pristine (110) facet of rutile-phase SnO₂, etch step F2(g) → F (on 1 O) + F (on 1 Sn) (F2 breaking its F-F bond), simulation box with 1.29 nm² in-plane area by r2SCAN+rVV10 (remark: not checked against measurements; sensitive to the slab's thickness) → product energy minus the sum of the isolated reactant energies -2.98 eV
α-quartz SiO2 (space group P3221), C on O's site next to interstitial K, charge +1, spin 1, about C1 symmetry, nucleus: O with 2 Si at 1.61 to 1.62 Å, 2.77 Å from the atom with the most spin by DD-PBE0 on HSE06 geometries → isotropic part of the ¹⁷O hyperfine tensor -2.60 MHz, ¹⁷O dipolar hyperfine coupling T (A∥ = a_iso + 2T) -2.33 MHz, ¹⁷O CQ -5.32 MHz, ∫(ρ↑ − ρ↓) dV over the atom's Voronoi cell 0.029 electrons
P21/c ZrO₂ with 12.5% of the cations replaced by La and 6.25% by W, cell and ions relaxed to zero stress, single Zr₂₆La₄W₂O₆₄ SQS cell by DFT (PBEsol) (remark: the monoclinic phase is strongly distorted) → ⟨ε^S⟩, static relative permittivity 27.4, smallest principal component of the clamped static dielectric tensor 20.7, intermediate principal value of the clamped static dielectric tensor 28.3, largest principal static dielectric constant at fixed strain 33.3
reaction Sc(MeCp)2* → Sc(cyclo[C(CH2)CHCHCHCH])(MeCp)* + H* on Sc/Si-terminated ScSi(010) (axes c < a < b) by harmonic transition-state theory on rev-vdW-DF2 (remark: this method missed its lab check on barriers; the barrier may be too low, as DFT didn't follow the whole path) → 300 °C reverse rate constant per site at unit coverages, log10(k/s⁻¹) 3.1
Mn solute at the bcc Mo Σ5 (001) twist grain boundary, one solute per 0.99 nm² of boundary area by DFT (r2SCAN) (remark: only its sign was checked against measurements) → Rice-Wang strengthening energy per solute atom (positive = strengthening, negative = embrittling), solute left at its as-cleaved site -0.43 eV, work of separation with solute minus that without, per area (solute not moved to another surface site after cleavage) -0.07 J m⁻²
CH₃C(O)CHC(CH₂)O(ads) → CH₂C(O)CHC(CH₂)O(ads) + H(ads) on the Ir(100) surface by rev-vdW-DF2 (remark: not checked against measurements) → reaction energy with each species adsorbed separately -0.48 eV
4H-silicon carbide (space group P6₃mc, No. 186), complex of a silicon vacancy defect and hydrogen in an interstitial position, most stable geometry for each charge state by DFT (r2SCAN) (remark: the spin is unsure; not checked against measurements) → relaxation volume for q = -1, EF at the VBM 3.0 Å^3, V_rel (q = -1, EF = CBM) 2.6 Å^3, change in formation energy per unit tensile biaxial strain in the (001) plane for charge state -1 with the Fermi level at the valence band maximum -17 meV/%, slope of defect formation energy vs. tensile strain, uniaxial stress along [100], charge -1, Fermi level at the valence band edge -7 meV/%
Zr₂Al₂O₇ in non-crystalline form, reaction Zr-O + HBr → Zr-Br + H-O of one molecule with one Zr-O bond, a single bond of length 2.03 Å selected for low TS energy, target Zr bound to 7 O, departing O bound to 1 Al plus 2 Zr at 104° and 129° from the bond by r2SCAN+rVV10 (remark: this method missed its lab check on reaction energies; a learned potential made the glass; other bonds change too; the search is unsure in glasses with a metal; the molecule falls apart with no barrier; the attacked bond doesn't fully break) → reaction free energy (25 °C, 1 bar of each gas) 1.03 eV, reaction free energy (400 °C, 1 bar of each gas) 1.67 eV, reaction free energy (900 °C, 1 bar of each gas) 2.52 eV
rhombohedral bismuth telluride (space group R3̄m, No. 166), niobium at the bismuth position by r2SCAN+rVV10 with HSE06 band edges (remark: spin-orbit coupling matters here, and is left out; less sure for a partly filled d or f shell; a charge may not be stable; this method missed its lab check) → transition level ε(2+/+) measured from the VBM 0.35 eV, transition level ε(2+/+) measured down from the CBM 0.50 eV, transition level ε(+/0) measured from the VBM 0.48 eV, transition level ε(+/0) measured down from the CBM 0.36 eV, transition level ε(0/-) measured from the VBM 0.79 eV, transition level ε(0/-) measured down from the CBM 0.06 eV
gallium zinc oxide (amorphous, 1 Ga per 1 Zn), Ga atom (bonded to 4 O; 3.50 Å from the defect) at an O vacancy (charge +2; the missing O was bonded to 2 Ga and 1 Zn; nearest metals Zn at 2.0 Å, Ga at 2.2 Å, Ga at 2.9 Å, Zn at 3.3 Å and Ga at 3.5 Å) by LAK on r2SCAN geometries (remark: such values missed their lab check; a learned potential made the glass) → ⁷¹Ga C_Q 18.3 MHz
HfSSe (S-Hf-Se from the bottom) on SnS₂ bilayer sliding from AbC AcB to AbC BaC stacking, registry given bottom first, anions in caps, strained to a shared lattice constant a by r2SCAN+rVV10 (remark: not checked against measurements) → lattice constant 3.671 angstrom, biaxial strain in the SnS₂ layer 0.43 %, biaxial strain of the HfSSe (S-Hf-Se from the bottom) layer -0.43 %, magnitude of the electrostatic potential difference between the vacua on either side of a lone HfSSe layer on this lattice 0.047 V, change in the potential step ΔV = V(vacuum above) − V(vacuum below) -31.7 mV, switchable vertical polarization in 2D (half the absolute difference in areal dipole density between the two states) 0.140 pC/m
gaseous Ga(iPr)3, name: triisopropylgallium by binary-encounter-Bethe (BEB) theory on G0W0 levels//ωB97X-D3(BJ) (remark: not checked against measurements) → total electron impact ionisation cross-section at 10 eV 0.475 Å², total electron impact ionisation cross-section at 12 eV 1.19 Å², total electron impact ionisation cross-section at 15 eV 4.43 Å², total electron impact ionisation cross-section at 20 eV 11.5 Å², total electron impact ionisation cross-section at 30 eV 21.5 Å², total electron impact ionisation cross-section at 50 eV 29.2 Å²
an O vacancy in amorphous Sn-Zn oxide (Sn:Zn = 2:1), mean over sites by HISS (remark: a learned potential made the glass; leaves out levels buried in the valence band, so may be too shallow; some of its traps are shallow in r2SCAN, and may ionise in a larger cell) → filled KS defect level referenced to the conduction-band minimum, charge 0 -1.46 eV
InP (F-43m) with Tl on 6.25% of the In sites (1.2×10²¹ cm⁻³), periodic array of neutral dopants, at the undoped r2SCAN+rVV10 lattice, no spin-orbit coupling by HSE06 on r2SCAN geometries (remark: not checked against measurements) → VBM energy of the doped crystal relative to the pristine VBM, after alignment at the host cores 0.031 eV, remaining spectral weight at the top of the valence band 99 %, VBM weight on Tl 2.0 %, host-core-aligned shift of the conduction band minimum (CBM) with doping -0.079 eV, retained spectral weight at the conduction band minimum (CBM) 98 %, Tl character at the bottom of the conduction band 5.2 %
beta-Ga2O3 (space group C2/m), vacancy of Ga next to interstitial H, on the Ga site with 4 O neighbours at a mean 1.84 Å, net spin 2 μB at charge +2 and 1 μB at charge +1 by DFT (r2SCAN) (remark: the same atoms are lower as another defect; such values missed their lab check) → E(q = +1, Req of q = +2) − E(q = +1, Req of q = +1) 2.21 eV
bare α-Al2O3(0001), Se atom (bonded to 2 H, and to Al of the surface) of intact adsorbed H2Se, coverage 0.73 per nm² by r2SCAN ΔSCF on r2SCAN+rVV10 geometries (remark: its lab check passed, but had no case like this; its calibration, in a metal, may not carry over; at best metastable, as a reacted form is lower) → binding energy Eb of the selenium 3d5/2 level with respect to the vacuum level of the surface without adsorbates (calibrated to one measured line) 62.06 eV
zinc-blende boron nitride, Asᵢ diffusion, path: the lowest for long-range travel, charge -1 by hybrid DFT (HSE06) (remark: a rival form or path lies close; not checked against measurements) → minimum eigenvalue of ΔPij = Pij(saddle) − ⟨Pij(ground state)⟩, averaged over orientations, P being the elastic dipole tensor (positive for expansion) -16.5 eV, ΔP2 (ΔP1 ≤ ΔP2 ≤ ΔP3), principal values of the saddle-point elastic dipole minus the orientation-averaged ground-state dipole, positive = expansive -3.2 eV, highest principal value of the activation elastic dipole tensor (saddle point minus orientation-averaged ground state, positive for expansion) 21.0 eV
Si–O bond cleavage in water of the SiON model cluster Si(NH₂)₃–OSiH₃ by HF₂⁻ accompanied by NH₄⁺, associative mechanism, 3 additional explicit waters, preformed etchant complex at 1 mol/L by ωB97M-V/C-PCM//B3LYP-D4 (remark: this method missed its lab check) → Gibbs energy ΔG at 25 °C of the third intermediate (an adduct) referenced to infinitely separated reactants -28.5 kJ mol⁻¹, G_rel of TS4 (Si-O scission, H transfer, T = 25 °C, isolated reactants as zero) 22.6 kJ mol⁻¹, Gibbs energy ΔG of the post-reactive complex relative to the reactants at infinite separation (25 °C) -23.5 kJ mol⁻¹
Al₃Ti (titanium trialuminide) (space group I4/mmm, No. 139), free-standing [100] NW (diameter 1.29 nm), Al3Ti-type (D022), 32 atoms per axial period, composition Al₂₄Ti₈ by RPBE on rescaled r2SCAN geometries → highest atom-resolved magnetic moment 1.27 μ_B, min. on-site moment μ_min (negative if antiparallel to μ_max) -0.11 μ_B, sum of local magnetic moments per 32-atom cell 2.80 μ_B
Zn_3 on tetragonal W₂N (β-Mo₂N type), clean (001) surface, minimum-energy configuration found, non-reacted with the surface by r2SCAN+rVV10 (remark: this method missed its lab check; the slab's magnetism may be an artefact; the surface is metastable, as it has a lower form) → energy per atom relative to the bulk metal -0.38 eV, average energy per atom needed to remove all atoms of the cluster from the surface to vacuum as free atoms 2.06 eV
individual H atom on the (110) surface of Ag by transition-state theory on PBEsol with r2SCAN+rVV10's prefactor (remark: the same calculation in r2SCAN+rVV10 missed its lab check on barriers; only a scale, as the barrier is under 3 kT) → hopping rate per path in the easiest direction at 250 °C 8.5e+11 s⁻¹, hopping rate per path in the easiest direction at 400 °C 1.6e+12 s⁻¹
amorphous Ga-Zn oxide (Ga:Zn = 2:1), Ga atom (neighbours O at 1.79, 1.84, 1.88 and 1.90 Å; nearest metal Zn at 2.89 Å; 2.29 Å from the defect) at interstitial H (charge +1; as a hydroxyl; nearest metals Ga at 2.3 Å, Zn at 2.4 Å, Ga at 2.5 Å, Ga at 2.5 Å and Zn at 2.6 Å) by DFT (r2SCAN) (remark: not checked against measurements; a learned potential made the glass; without the cell's charged background, about 0.2 eV higher per unit of positive charge; with the core hole its sign may differ) → Ga 1s BE shift (initial state only) vs. mean Ga BE of the defect-free film 0.18 eV, defect-induced initial-state shift in the Ga 1s binding energy of the same atom 0.68 eV
the transition state of the gas-phase addition RuOF4 + HF → Ru(OH)F5, triplet path by ωB97X-D3(BJ) (remark: spin-contaminated) → bond-breaking H···F distance 1.17 angstrom, Mayer bond order (MBO) of the H–F bond being broken 0.46, r(Ru–F) for the bond being formed 2.03 angstrom, Mayer bond order of the incipient Ru···F bond 0.51, r(H–O) for the bond being formed 1.25 angstrom, Mayer bond order of the incipient H···O bond 0.46
the gas-phase ligand exchange Ru(C2H5)Cp(CO)2 + TiCl4 → RuCpCl(CO)2 + Ti(C2H5)Cl3 by ωB97X-D3(BJ) → ΔS‡(298 K, 1 bar) relative to separated reactants on the singlet surface -176.6 J/(mol K), ΔZPVE from the separated reactants to the singlet TS -2.1 kJ mol⁻¹
Al4Sb3As (space group P-43m), S on Sb's site, an ordered alloy, in the growth that favours it most, with chemical potentials relative to the elements of -2.1 eV for S and -0.48 eV for Sb by r2SCAN+rVV10 with HSE06 band edges + a hydrogenic model with r2SCAN's band mass (remark: not checked against measurements) → formation energy at the VBM for charge state 0 1.46 eV
near-interfacial C-site Si in the SiO₂/4H-SiC(112̄0) system, 0.5 Å into the 4H-SiC from interface 1, at a site bonded to 4 Si, Fermi level at the VBM of 4H-SiC, against Si and graphite by HISS (remark: one site in one model; not checked against measurements) → defect formation energy E_f for q = +2 1.62 eV, defect formation energy E_f for q = 0 3.76 eV
ordered AlSb₀.₁₂₅As₀.₈₇₅ (space group F4̄3m, No. 216), palladium at the aluminum position, ordered alloy, 16e site, 3 As + 1 Sb neighbours at a mean 2.49 Å by hybrid DFT (HSE06) → nearest-neighbour Pd–As distance, charge state -2 2.45 angstrom, Pd displacement from the ideal lattice site, charge state -2 0.28 angstrom
amorphous In-Zn oxide (In:Zn = 2:1), O atom (bonded to 2 In and 2 Zn; to 2 In and 3 Zn without the defect; 3.72 Å from the defect) at interstitial H (charge -1; as a hydroxyl; nearest metals In at 2.4 Å, In at 2.6 Å, Zn at 2.7 Å, Zn at 2.7 Å and In at 2.8 Å) by DFT (r2SCAN) (remark: not checked against measurements; a learned potential made the glass; it may ionize in a larger cell; metals trap two of the electrons, and in HSE06 such forms are almost never as stable as charge +1; without the cell's charged background, about 0.2 eV higher per unit of positive charge; with the core hole its sign may differ) → O 1s BE shift (initial state only) vs. mean O BE of the defect-free film 0.50 eV, defect-induced initial-state shift in the O 1s binding energy of the same atom 0.61 eV
H-terminated Ge(111) with one H per top-layer Ge atom, etch step (*Ge)3Ge(CH3) + HF(g) → (*Ge)2GeF(CH3) + *GeH (HF breaking the Ge-Ge back bond), periodic surface cell, 1.25 nm² in area by r2SCAN+rVV10 → new Ge–F bond length in the product 1.78 angstrom, new Ge–H bond length in the product 1.53 angstrom
WC (tungsten carbide) (space group P6̄m2, No. 187), free-standing (0001) slab, 0.71 nm thick,, 5 atomic layers, W-terminated on both sides, ordered N adlayer of 6.8 atoms/nm² on the top surface, T = 300 K, transport along [112̄0] by RPBE on rescaled r2SCAN geometries (remark: not checked against measurements) → G_ball/W (ΔEF = -0.2 eV) 7.19 G₀/nm, G_ball/W (ΔEF = -0.1 eV) 6.98 G₀/nm, G_ball/W (ΔEF = +0.1 eV) 5.05 G₀/nm, G_ball/W (ΔEF = +0.2 eV) 4.07 G₀/nm
zircon-type hafnium silicate, complex of aluminum at the silicon position and lanthanum at the hafnium position, charge -1, spin 1/2, about C1 symmetry, nucleus: La with 8 O at 2.30 to 2.48 Å, part of the defect, 4.8 Å from the atom with the most spin by hybrid DFT (HSE06) → ∫(ρ↑ − ρ↓) dV over the atom's Voronoi cell 0.006 electrons, atomic s spin population ρs (PAW sphere) 0.001 electrons, PAW-sphere p spin population of the atom 0.005 electrons, d-projected spin magnetization within the atom's PAW sphere 0.001 electrons, Nf↑ − Nf↓ in the atom's PAW sphere 0.001 electrons
TaAl3 (space group I4/mmm), D022 structure, in biaxial tension in (100), equal strains in the plane, free along its normal by DFT (PBEsol) (remark: not checked against measurements; in r2SCAN an instability sets in before the peak) → theoretical strength σth under biaxial loading (first maximum of true stress vs. strain) 15.1 GPa, biaxial ε_eng at σ_peak 10 %